α-cristobalite SiO2(101) with 4.9 single silanols per nm², band of the Zn-C stretch of CH2 bonded to C and Zn (one mode per cell) at the reacting site after the step O-SiMe3* + ZnEt2 → O-ZnEt* + SiMe3Et (earlier: SiMe3(NMe2) binds at O-H and loses NMe2 as HNMe2), 1.6 nm² cell | r2SCAN+rVV10 (remark: the product may have lower forms) | d<sub>avg</sub> of the bonds involved in the stretching mode: 1.928 Å | axial component of the bond's Cartesian interatomic force constant: 12.1 eV/Å²